Computed values

Crystal; Space group; Case; Theory; Remark; Result; experimental value
famatinite-type InGa₃N₄; -; -; DFT-r2SCAN; -; magnetic moment per atom 0.00 μB per atom; -
strontium pyrotantalate (Sr₂Ta₂O₇); Cmcm, no. 63; -; DFT-HSE06; -; formation energy per atom -3.15 eV per atom; -
barium nitridoborate (Ba₃B₂N₄); Pm3̄m, no. 221; -; DFT-r2SCAN; -; magnetic moment per atom 0.00 μB per atom; -
GeSi₃C₄; Pmn2₁, no. 31; -; HSE06+D3; -; magnetic moment per atom 0.00 μB per atom; -
Cu₃Zn₄; I4̄3m, no. 217; -; DFT-r2SCAN; -; "mass density 7.98 g/cm^3; ΔE vs. competing phases 122 meV/atom; cohesion energy 2.51 eV per atom; Fermi-level density of states 0.22 per eV per atom"; -
CdIn₁₀SnTe₁₂Se₆; P1, no. 1; -; r2SCAN+rVV10; -; atomic volume 33.2 Å3/atom; -
Ti₁₂Co₁₄Al₃₃; R3m, no. 160; -; DFT-r2SCAN; -; "mass density 4.67 g/cm^3; ΔE vs. competing phases 45 meV/atom; cohesion energy 4.56 eV per atom; Fermi-level density of states 0.50 per eV per atom"; -
Mg₂P₂Se₆; R3̄, no. 148; -; r2SCAN+rVV10; -; "mass density 4.06 g/cm^3; ΔE vs. competing phases -94 meV/atom; cohesion energy 3.42 eV per atom"; -
Mg2Ti3Pd23; R-3m; -; DFT-r2SCAN; -; K_0 175 GPa; -
CaLaAlO₄; I4mm, no. 107; -; DFT-r2SCAN; -; "self-trapping energy for holes 0.27 eV; STH level depth 1.45 eV"; -
PbTi(PO₄)₂; C2/c, no. 15; -; DFT-r2SCAN; -; formation energy per atom -2.55 eV per atom; -
CdZnGe₂N₄; I4̄, no. 82; -; DFT-r2SCAN; -; "mass density 6.42 g/cm^3; ΔE vs. competing phases 35 meV/atom"; -
Al₁₇P₁₈H₃; Cm, no. 8; (201̄) surface plane; DFT-r2SCAN; may be polar; surface energy σ 1.09 J/m2; -
Ba₄CuZn₃Si₁₉; R3c, no. 161; (0001) surface plane; DFT-r2SCAN; -; surface energy σ 0.86 J/m2; -
MnRh₂ZnSb; P3m1, no. 156; -; DFT-r2SCAN; -; formation energy per atom -0.45 eV per atom; -
MnReO₅; P2₁/c, no. 14; -; DFT-r2SCAN; -; atomic volume 11.0 Å3/atom; -
InGaI₃; P2₁/c, no. 14; (201̄) surface plane; r2SCAN+rVV10; -; surface energy σ 0.20 J/m2; -
KBaScPoO6; R-3m; -; DFT-r2SCAN; -; surface V_O formation energy 1.16 eV; -
Pd2PtGe; Pnma; -; DFT-r2SCAN; -; "mass density 13.15 g/cm^3; ΔE vs. competing phases -2 meV/atom; cohesion energy 4.85 eV per atom; Fermi-level density of states 0.17 per eV per atom"; -
Y8PdIn7O24; P-1; (10-1) surface; DFT-r2SCAN; -; surface energy σ 1.26 J/m2; -
chalcopyrite beryllium silicon nitride; I4̄2d, no. 122; Cu in an interstitial position (Cuᵢ); the study of a defect (r2SCAN, against HSE06's band edges); -; "defect formation enthalpy at mid-gap E_F under the growth conditions most favourable to the defect 4.64 eV; interstitial incorporation energy of copper from its elemental phase, with the Fermi level at the centre of the band gap 4.64 eV"; -
Mg₄Au₅Hg₂; I4/mmm, no. 139; (001) surface plane; DFT-r2SCAN; -; surface energy σ 0.47 J/m2; -
Mg4FeO5; Cm; -; r2SCAN+U; -; "largest atomic magnetic moment 3.46 μB; saturation magnetization 0.33 T; lowest energy among non-FM spin configurations, referenced to FM -3 meV per magnetic atom"; -
Ta2Ni7Te; I4mm; -; r2SCAN+rVV10; -; atomic volume 13.6 Å3/atom; -
BaPbSnTeSe2; Cm; -; r2SCAN+rVV10; -; formation energy per atom -1.09 eV per atom; -
SnV₂O₇; Pa3̄, no. 205; -; DFT-r2SCAN; -; formation energy per atom -2.30 eV per atom; -
Ti5Ta3Al2B8C2; P63/mmc; (0001) surface; DFT-r2SCAN; -; surface energy σ 2.45 J/m2; -
iron sesquioxide (Fe₂O₃); Cmcm, no. 63; (010) surface plane; DFT-r2SCAN; -; surface energy σ 0.68 J/m2; Fe2O3 (R-3c): mean surface energy = 1.357 J/m²
BiW₂S₄Cl₃; P312, no. 149; P-on-S substitution (P_S); r2SCAN+rVV10, against HSE06's band edges; -; "acceptor level position above E_v 0.27 eV; ionisation energy of the defect's deepest level with respect to the closer band edge 0.27 eV; acceptor-related emission peak energy 1.63 eV; classical capture barrier height in the configuration coordinate diagram 7.46 eV"; -
BaNiAs₂O₇; P2₁/c, no. 14; (100) surface plane, on: cation; r2SCAN+U; -; "energy of adsorption of CO at a metal or metalloid ion site -0.51 eV; energy of adsorption of H₂O at a metal or metalloid ion site -0.97 eV; relative energy of adsorption ΔE_ad(CO) − ΔE_ad(H₂O) at a surface metal or metalloid ion 0.47 eV"; -
Mg₁₅Ti₁₆RuO₄₈; R3, no. 146; -; DFT-r2SCAN; -; ΔE vs. competing phases 13 meV/atom; -
Cu₃Ti₄TaO₁₂; P6₃/mcm, no. 193; -; DFT-r2SCAN; -; formation energy per atom -2.61 eV per atom; -